- pristine Re(0001) surface, reaction Ti(NMe2)4 → Ti(NMe2)3* + NMe2* (dissociative adsorption), 1.05 nm² supercell: r2SCAN+rVV10 d(Ti–N) at the TS (bond cleaved) 2.52 Å, lower bound on the imaginary mode frequency at the first-order saddle point 184 cm^-1
- pristine Ti(0001) surface, reaction Ti(NMe2)4 → Ti(NMe2)3* + NMe2* (dissociative adsorption), 1.19 nm² supercell: r2SCAN+rVV10 (remark: r2SCAN+rVV10's magnetism here may be an artefact; the saddle covers only a later part of the step) d(Ti–N) at the TS (bond cleaved) 2.94 Å, lower bound on the imaginary mode frequency at the first-order saddle point 53 cm^-1